DFT results

Within r2SCAN + T-matrix, Ca_{Ga} in indium gallium zinc oxide (ZnInGaO4) (space group R3m) (ordered structure, -1 charge state) (remark: not checked against measurements; the defect's scattering is probably a little low; a weak resonance can come from the cell's size; the real, disordered material conducts heat much less well) is found to have a resonant phonon-scattering frequency of 2.4 THz.

Within r2SCAN + T-matrix, interstitial N in zinc-blende GaAs (space group F-43m) (charge -1) (remark: not checked against measurements; the defect's scattering is probably a little low; a weak resonance can come from the cell's size; rough, as an atom is too loosely held to be harmonic) is found to have a resonant phonon-scattering frequency of 1.3 THz.

Within PBEsol (partly with r2SCAN force constants) + T-matrix, Na_{Si} in 3C-silicon carbide (space group F-43m) (uncharged, 3 unpaired e⁻) (remark: not checked against measurements; leaves out scattering by the defect's spin or reorientation; the change in the bonds probably reaches beyond the atoms calculated; from a small supercell, whose images affect the defect strongly) is found to have a resonant phonon-scattering frequency of 5.2 THz.

Within HSE06 (partly with r2SCAN force constants) + T-matrix, Hf on Si's site in beta-Si3N4 (space group P63/m) (neutral) (remark: not checked against measurements; this method makes the pure crystal's conductivity far too high) is found to have a resonant phonon-scattering frequency of 2.7 THz.

Ce_{C} in cubic diamond (carbon) (charge-neutral) was studied in PBEsol (partly with r2SCAN force constants) + T-matrix (remark: not checked against measurements; from a small supercell, whose images affect the defect strongly), where its resonant phonon-scattering frequency equals 3.6 THz.

Within HSE06 (partly with r2SCAN force constants) + T-matrix, Al_{B} in zinc-blende boron phosphide (space group F-43m) (charge-neutral) (remark: not checked against measurements) is found to have a resonant phonon-scattering frequency of 6.0 THz.

Within HSE06 (partly with r2SCAN force constants) + T-matrix, interstitial Cu in zinc-blende GaP (space group F-43m) (charge +1) (remark: not checked against measurements; the defect's scattering is probably a little low; a weak resonance can come from the cell's size) is found to have a resonant phonon-scattering frequency of 2.0 THz.

Interstitial H in zinc-blende InP (space group F-43m) (charge -1) was studied in r2SCAN + T-matrix (remark: not checked against measurements; the defect's scattering is probably a little low; a weak resonance can come from the cell's size; rough, as an atom is too loosely held to be harmonic), where its resonant phonon-scattering frequency equals 0.36 THz.